According to r2SCAN+rVV10, the reaction N-H* + NiCp2 → N-Ni(C5H5)* + CpH (NiCp2 = bis(cyclopentadienyl)nickel) on a-Si$_{3}$N$_{4}$ with 4.3 NH$_{2}$/nm² and 4.3 NH/nm² (1.16 nm² supercell) (remark: this method missed its lab check on barriers; a lower path may exist; a spin crossing wasn't calculated; its edge-sharing tetrahedra may be unusually reactive; one patch of a glass that a learned potential made; the slab has a lower form) has an activation barrier from the adsorbed state of 1.47 eV and a transition-state energy relative to the separated reactants of 0.75 eV.

According to RPBE//r2SCAN+rVV10, MoCl5 adsorbed on Ru(0001) + (2×2)-O_hcp at θ = 1/4 (1.01 nm² supercell) (remark: not checked against measurements) has a molecular ΔE$_{ads}$ (negative for binding) of -1.41 eV.

According to r2SCAN+rVV10, the reaction Ge2H6 → GeH2(GeH3)* + H* on a-HfO$_{2}$ (6.7 OH/nm²) (1.19 nm² supercell) (remark: not checked against measurements; one patch of a glass that a learned potential made; other bonds change too; the product is barely a minimum) has an energy change of reaction from isolated reactants to adsorbed products of 0.78 eV.

At the r2SCAN+rVV10 level, the reaction MoCl5 → MoCl4* + Cl* at a full inhibitor layer of trimethoxy(propyl)silane (bound by Si(nPr)(OMe)3 → SiC6H15O3* + ½ H2; 1.4 per nm²), less one molecule per cell, on bare Co(0001) (1.47 nm² cell) (remark: not checked against measurements; an unconfirmed saddle) shows a transition-state energy relative to the separated reactants of -4.88 eV and an activation barrier from the adsorbed state of 0.04 eV.

At the transition-state theory on optB88-vdW//r2SCAN+rVV10 level, the reaction [C6H6N]* + HfCl4 → Cl* + [C6H6N]HfCl3* at a full inhibitor layer of aniline (bound by aniline → C6H6N* + ½ H2; 3.7 per nm²) on bare Cu(110) (1.08 nm² cell, gas at 10 Pa) (remark: not checked against measurements; the top may be a constrained point on the way into the layer; with estimated vibrations) shows a log k (base 10, k in s⁻¹) for the surface reaction from the adsorbed state at 250 °C of 6.0.

According to HSE06-D3(BJ)//r2SCAN+rVV10, the reaction [C4H12NSi]* + Ru(tmm)(CO)3 → [C4H12NSi]Ru(tmm)(CO)2* + CO (Ru(tmm)(CO)3 = tricarbonyl(trimethylenemethane)ruthenium) at a full inhibitor layer of bis(dimethylamino)dimethylsilane (bound by SiMe2(NMe2)2 + H* → SiC4H12N* + C2H7N; 2.0 per nm²), less one molecule per cell, on amorphous MoO$_{3}$ with 4.1 × 10¹⁴ OH/cm² (model of Mo native oxide) (1.46 nm² supercell) (remark: not checked against measurements; one patch of a glass that a learned potential made) has an energy change of reaction from isolated reactants to adsorbed products of 0.54 eV and an E(separated products) − E(separated reactants) of 0.75 eV.

According to transition-state theory on r2SCAN+rVV10, MoO2Br2 adsorbed on uncovered cubic TaN(100) in a distorted form (1.54 nm² supercell) (remark: not checked against measurements; the ideal slab's distortion is peculiar to this cell) has an Arrhenius E$_{a}$ for molecular desorption at 250 °C of 6.65 eV, a log10 of the prefactor of molecular desorption in s⁻¹ at 250 °C of 19.5, a log10 of the molecular desorption rate constant in s⁻¹ at 150 °C of -59.8, a log10 of the molecular desorption rate constant in s⁻¹ at 250 °C of -44.6, a log10 of the molecular desorption rate constant in s⁻¹ at 350 °C of -34.3 and a log10 of the molecular desorption rate constant in s⁻¹ at 450 °C of -26.9.

According to optB88-vdW//r2SCAN+rVV10, the reaction MoO2Cl2 → MoO2Cl* + Cl* at a full inhibitor layer of benzaldehyde (bound by benzaldehyde → benzaldehyde*; 2.2 per nm²) on clean TiN (100) facet (1.78 nm² supercell) (remark: not checked against measurements; its electronic state is in doubt; other bonds change too; the inhibitors move aside, over an unknown barrier) has an energy change of reaction from isolated reactants to adsorbed products of -3.47 eV.

At the transition-state theory on rev-vdW-DF2//r2SCAN+rVV10 level, HfCl4 adsorbed on a full inhibitor layer of FC6H4NH2 (bound by FC6H4NH2 → C6H5NF* + ½ H2; 2.7 per nm²), less one molecule per cell, on bare W(110) (1.48 nm² cell, gas at 10 Pa) (remark: not checked against measurements; with estimated vibrations) shows a log10 θ$_{mol}$,eq (fractional, non-reactive) at 250 °C of 0.0.

At the ωB97M-V//r2SCAN+rVV10 level, the reaction O-H* + Ru(tmm)(CO)3 → O-Ru(CO)3(tmm·H)* (Ru(tmm)(CO)3 = tricarbonyl(trimethylenemethane)ruthenium) at a full inhibitor layer of 1,3-diisopropylimidazol-2-ylidene (bound by IiPr + H* → C9H17N2*; 0.7 per nm²) on a-SiO$_{2}$ (4.1 OH/nm²) (1.45 nm² supercell) (remark: not checked against measurements; one patch of a glass that a learned potential made; the slab has a lower form) shows a transition-state energy relative to the separated reactants of 0.53 eV, an activation barrier from the adsorbed state of 1.25 eV, a transition-state destabilization by the inhibitor (positive if raised), inhibited minus uninhibited surface at their respective best sites of 0.40 eV and an energy change of reaction from isolated reactants to adsorbed products of -0.91 eV.

According to transition-state theory on rev-vdW-DF2//r2SCAN+rVV10, the reaction MoOCl3* + H2 → MoHCl3(OH)* on amorphous TiO$_{2}$ with 4.1 OH per nm², carrying the product of O-H* + MoOCl$_{4}$ → O-MoOCl$_{3}$* + HCl (1.46 nm² slab cell, gas phase at 10 Pa) (remark: not checked against measurements; one patch of a glass that a learned potential made; with estimated vibrations) has a log k (base 10, k in s⁻¹) for the surface reaction from the adsorbed state at 250 °C of -4.8.

At the HSE06-D3(BJ)//r2SCAN+rVV10 level, the reaction Ru(EtCp)* + H2 → RuH(EtCp)* + H* (with that H on an atom that held the fragment) on AlN(0001), with NH2 on three in four of the top Al atoms and NH3 on the rest, carrying the product of N-H* + Ru(EtCp)(NC4H4) → N-Ru(EtCp)* + pyrrole (1.00 nm² supercell) (remark: not checked against measurements; the polar slab has an unscreened field; the precursor's own reaction is doubtful) shows an activation barrier from the adsorbed state of 0.91 eV, a transition-state energy relative to the separated reactants of 0.81 eV and an energy change of reaction from isolated reactants to adsorbed products of -0.26 eV.